{"compound": "NiCr2Se4", "space_group": "C2/m, monoclinic", "system": "(20-1) face, top layer Se, then Cr", "method": "DFT (r2SCAN)", "moment within spheres of topmost atoms (Cr) [μB]": 2.77, "moment within spheres of topmost atoms (Ni) [μB]": 1.28}
{"compound": "Ag2FeF6", "space_group": "C2/m, monoclinic", "system": "(001) face, top layer half a layer of Ag, then 3 F", "method": "DFT (r2SCAN)", "moment within spheres of topmost atoms (Fe) [μB]": 3.79}
{"compound": "SrFeF5", "space_group": "P2_1/c, monoclinic", "system": "(010) face, top layer half a layer of F, then F", "method": "r2SCAN+U", "moment within spheres of topmost atoms (Fe) [μB]": 3.93}
{"compound": "2H-AgNiO2", "space_group": "P63/mmc", "system": "(10-11) surface, ending in half a plane of Ni over O", "method": "DFT (r2SCAN)", "moment within spheres of topmost atoms (Ni) [μB]": 1.34}
{"compound": "Sr3CuRhO6", "space_group": "C2/c, monoclinic", "system": "(11-1) face, top layer Sr, then Sr and 2 O", "method": "DFT (r2SCAN)", "moment within spheres of topmost atoms (Cu) [μB]": 0.54, "moment within spheres of topmost atoms (Rh) [μB]": 0.47}
{"compound": "Ba2CoAuN", "space_group": "P4/mmm, tetragonal", "system": "(110) face, top layer half a layer of Ba, then CoAuN", "method": "DFT (r2SCAN)", "moment within spheres of topmost atoms (Co) [μB]": 1.44}
{"compound": "C8H7CoN3O2S2", "space_group": "P-1, triclinic", "system": "(011) face, top layer S, then C", "method": "r2SCAN+rVV10", "moment within spheres of topmost atoms (Co) [μB]": 2.39}
{"compound": "LiMgPdSn-type CrFeCoGa", "system": "(110) face, top layer CrFeCoGa, then CrFeCoGa", "method": "DFT (r2SCAN)", "moment within spheres of topmost atoms (Cr) [μB]": 2.93, "moment within spheres of topmost atoms (Fe) [μB]": 2.82, "moment within spheres of topmost atoms (Co) [μB]": 1.56}
{"compound": "CsWCl6", "space_group": "C2/c", "system": "(10-1) surface, ending in Cl over Cl and Cl", "method": "r2SCAN+U+rVV10", "moment within spheres of topmost atoms (W) [μB]": 0.63}
{"compound": "AgCu3F6", "space_group": "C2/m, monoclinic", "system": "(20-1) face, top layer 2 F, then F, pattern: 1 of 2 that end so", "method": "DFT (r2SCAN)", "moment within spheres of topmost atoms (Cu) [μB]": 0.53}
{"compound": "Ba3V2O7", "space_group": "I4/mmm", "system": "(001) surface, ending in BaO over VO2", "method": "r2SCAN+U", "remark": "The ionisation energy lies outside the usual range, so it may be wrong", "moment within spheres of topmost atoms (V) [μB]": 0.75}
{"compound": "CaLaTi2O6", "space_group": "Pmn2_1, orthorhombic", "system": "(010) face, top layer 2 O, then Ca", "method": "DFT (r2SCAN)", "moment within spheres of topmost atoms (Ti) [μB]": 0.23}
{"compound": "FeCr2S4", "space_group": "C2/m", "system": "(100) surface, ending in Cr over 2 S", "method": "DFT (r2SCAN)", "moment within spheres of topmost atoms (Cr) [μB]": 2.69, "moment within spheres of topmost atoms (Fe) [μB]": 3.43}
{"compound": "L12 MnNi3", "system": "(111) face, top layer MnNi3, then MnNi3", "method": "DFT (r2SCAN)", "moment within spheres of topmost atoms (Mn) [μB]": 3.81, "moment within spheres of topmost atoms (Ni) [μB]": 0.75}
{"compound": "GaRuF6", "space_group": "R-3, rhombohedral", "system": "(11-20) face, top layer 2 F, then F", "method": "DFT (r2SCAN)", "moment within spheres of topmost atoms (Ru) [μB]": 1.62}
{"compound": "6H-BaRuO3", "space_group": "P63/mmc", "system": "(0001) surface, ending in half a plane of Ru over 3 O", "method": "DFT (r2SCAN)", "moment within spheres of topmost atoms (Ru) [μB]": 0.60}
{"compound": "ScCrN2", "space_group": "R-3m, rhombohedral", "system": "(10-14) face, top layer ScCrN2, then ScCrN2", "method": "DFT (r2SCAN)", "moment within spheres of topmost atoms (Cr) [μB]": 2.24}
{"compound": "Ba2Ir3O10", "space_group": "C2/m, monoclinic", "system": "(001) face, top layer half a layer of O, then IrO2", "method": "DFT (r2SCAN)", "moment within spheres of topmost atoms (Ir) [μB]": 0.27, "moment within spheres of topmost atoms (O) [μB]": 0.19}
{"compound": "Y2NiAlO6", "space_group": "P21/c", "system": "(010) surface, ending in O over O and Y", "method": "r2SCAN+U", "moment within spheres of topmost atoms (Ni) [μB]": 0.99}
{"compound": "ZnMn3O7", "space_group": "R-3, rhombohedral", "system": "(10-14) face, top layer half a layer of O, then O, half a layer of Zn, Mn, half a layer of O and Mn", "method": "r2SCAN+U", "moment within spheres of topmost atoms (Mn) [μB]": 2.53}
{"compound": "Sr2Pb2EuCu3O8", "space_group": "P4/mmm, tetragonal", "system": "(101) face, top layer 0.5 O (out of CuO2), then half a layer of Cu, CuO1.5 (out of CuO2) and O", "method": "DFT (r2SCAN)", "moment within spheres of topmost atoms (Cu) [μB]": 0.00, "moment within spheres of topmost atoms (Eu) [μB]": 6.11}
{"compound": "beta-copper niobate", "system": "(100) face, top layer half a layer of Cu, then O", "method": "DFT (r2SCAN)", "moment within spheres of topmost atoms (Cu) [μB]": 0.63}
{"compound": "perovskite GdTiO3", "system": "(001) face, top layer 2 O, then O", "method": "DFT (r2SCAN)", "moment within spheres of topmost atoms (Gd) [μB]": 6.87, "moment within spheres of topmost atoms (Ti) [μB]": 0.26}
{"compound": "WO(PO4)", "space_group": "Pna2_1, orthorhombic", "system": "(010) face, top layer O2P, then O", "method": "r2SCAN+U", "moment within spheres of topmost atoms (W) [μB]": 0.00}
{"compound": "Na3CoO3", "space_group": "P-1, triclinic", "system": "(100) face, top layer Na, then Na and 2 O", "method": "r2SCAN+U", "moment within spheres of topmost atoms (Co) [μB]": 2.75}
{"compound": "NiInGaF6", "space_group": "P312, trigonal", "system": "(11-20) face, top layer F, then F and F", "method": "r2SCAN+U", "moment within spheres of topmost atoms (Ni) [μB]": 1.70}
{"compound": "MnPt3Se8", "space_group": "R-3m, rhombohedral", "system": "(0001) face, top layer 4 Se, then MnPt3", "method": "r2SCAN+rVV10", "moment within spheres of topmost atoms (Mn) [μB]": 3.27}
{"compound": "Sr2MnSi2O7", "space_group": "P-421m", "system": "(100) surface, ending in O over Sr", "method": "r2SCAN+U", "moment within spheres of topmost atoms (Mn) [μB]": 3.84}
{"compound": "LuV2O6", "space_group": "P-1, triclinic", "system": "(011) face, top layer O, then O, O and V", "method": "r2SCAN+U", "moment within spheres of topmost atoms (V) [μB]": 0.01}
{"compound": "Ca3CuIrO6", "space_group": "C2/c, monoclinic", "system": "(010) face, top layer Ca2O2, then Ca", "method": "DFT (r2SCAN)", "moment within spheres of topmost atoms (Cu) [μB]": 0.62, "moment within spheres of topmost atoms (Ir) [μB]": 0.42}
{"compound": "eta-Mo4Co2C", "system": "(100) face, top layer half a layer of Mo, then Mo", "method": "DFT (r2SCAN)", "moment within spheres of topmost atoms (Co) [μB]": 1.35}
{"compound": "AlCrSbO6", "space_group": "P4_2nm, tetragonal", "system": "(100) face, top layer 3 O, then AlCrSb", "method": "r2SCAN+U", "moment within spheres of topmost atoms (Cr) [μB]": 1.62}